- Bi$_{2}$CdSn (space group #225), at 3 GPa: LDA average volume per atom 26 Å³ per atom
- AsN$_{3}$O$_{2}$Si$_{4}$ (space group #9), P1 ordered phase, 31% dissimilar pairs: mTASK direction-averaged hole mass m$_{h}$ (harmonic mean) 2.033 m₀
- MgCo6GaC2 (space group Fm-3m), +1.5% uniaxial strain along [111]: PBEsol electronic density of states near the Fermi level (within about 0.2 eV) 0.729 states/eV per atom, spin polarisation in the vicinity of the Fermi level -29.07 %, highest spin magnetic moment among all atomic sites 0.175 Bohr magnetons, strain energy per atom 1.807 meV atom⁻¹, tension-positive uniaxial stress 3.791 GPa
- C$_{6}$CoCu$_{3}$N$_{6}$ (space group #162): RS-DDH theoretical E$_{g}$^dir 4.960 eV
- AsFO (space group #9), +2% (100) biaxial strain: DD-r²SCANH theoretical band-gap energy 7.6 eV
- Br$_{4}$I$_{2}$K$_{2}$Nb (space group #139): PBEsol electronic density of states near the Fermi level (within about 0.2 eV) 0.918 states/eV per atom
- CuWS4 (space group P2/c), at 4 GPa: PBEsol+DMFT largest screened d-shell local moment in the paramagnetic phase 0.026 Bohr magnetons, maximum instantaneous local moment of a d shell 0.508 Bohr magnetons, quasiparticle mass enhancement 1/Z 1.009
- Ti2PdAgGa4 (space group Amm2): r²SCAN theoretical band-gap energy 0.0 eV